{"formula": "ZrNi2Zn", "sg": "Fm-3m", "xc": "r2SCAN", "lightness (L*)": 76, "CIE a*": -2, "b* value": 7, "colour coordinate C* (CIELAB)": 8}
{"formula": "CdPdCa", "sg": "Pnma, orthorhombic", "xc": "r2SCAN", "lightness (L*)": 84, "CIE a*": -1, "b* value": 11, "colour coordinate C* (CIELAB)": 11}
{"formula": "Cu3Pd2Y2", "sg": "C2/m, monoclinic", "xc": "r2SCAN", "lightness (L*)": 78, "CIE a*": 6, "b* value": 5, "colour coordinate C* (CIELAB)": 8}
{"formula": "WFeRhPt", "sg": "I-4m2", "xc": "r2SCAN", "lightness (L*)": 81, "CIE a*": 0.00, "b* value": 0.00, "colour coordinate C* (CIELAB)": 0.00}